Simulation summary

Within PBEsol+DMFT, Cu substituting for Li in LiBa2RuO6 (Fm-3m) (1 in 4) is found to have a largest lasting moment of a d shell in the paramagnet of 0.925 μB and a largest instantaneous moment of a d shell of 1.870 μB. Within PBEsol+DMFT, the (11-20) face of Fe5Mn3 (R-3m) (3.6-Å-thick slab) (remark: not the ground state) is found to have a largest lasting moment of a d shell in the paramagnet of 1.520 μB, a largest instantaneous moment of a d shell of 2.493 μB and a mass enhancement of the quasiparticles of 3.012. Substitutional molybdenum on the silicon site (Mo_{Si}) (site 3 of 3) in 6H-carborundum (P6_3mc) (1 of 24 replaced) was studied in PBEsol+DMFT, where its largest lasting moment of a d shell in the paramagnet equals 1.621 μB and its largest instantaneous moment of a d shell equals 2.201 μB. Substitutional tantalum on the vanadium site (Ta_{V}) in hexagonal vanadium diboride (1 of 8 replaced) was studied in PBEsol+DMFT, where its largest lasting moment of a d shell in the paramagnet equals 0.151 μB and its largest instantaneous moment of a d shell equals 1.774 μB. D03 Fe3Ga was studied in PBEsol+DMFT, where its largest lasting moment of a d shell in the paramagnet equals 2.349 μB and its largest instantaneous moment of a d shell equals 2.628 μB. HfN4NbTi2 (P4mm) was studied in PBEsol+DMFT, where its largest lasting moment of a d shell in the paramagnet equals 0.113 μB and its largest instantaneous moment of a d shell equals 1.602 μB. Within PBEsol+DMFT, PdPt2Te6 (P-31m) is found to have a largest lasting moment of a d shell in the paramagnet of 0.042 μB, a largest instantaneous moment of a d shell of 0.805 μB and a mass enhancement of the quasiparticles of 1.012. Within PBEsol+DMFT, V2Se3 (Cm) is found to have a largest lasting moment of a d shell in the paramagnet of 0.846 μB, a largest instantaneous moment of a d shell of 2.035 μB and a mass enhancement of the quasiparticles of 1.754. Within PBEsol+DMFT, CrZn6 (I4/mmm) is found to have a largest lasting moment of a d shell in the paramagnet of 1.358 μB and a largest instantaneous moment of a d shell of 2.398 μB. Within PBEsol+DMFT, Zr8Cr3Pt (C222) is found to have a largest lasting moment of a d shell in the paramagnet of 1.321 μB, a largest instantaneous moment of a d shell of 2.425 μB and a mass enhancement of the quasiparticles of 1.340. Ru substituting for Co in TiCo2Ga (Fm-3m) (1 in 16) was studied in PBEsol+DMFT, where its largest lasting moment of a d shell in the paramagnet equals 0.350 μB and its largest instantaneous moment of a d shell equals 1.577 μB. Within PBEsol+DMFT, cubic perovskite BaMoO3 (Pm-3m) is found to have a largest lasting moment of a d shell in the paramagnet of 0.619 μB, a largest instantaneous moment of a d shell of 1.809 μB and a mass enhancement of the quasiparticles of 1.622.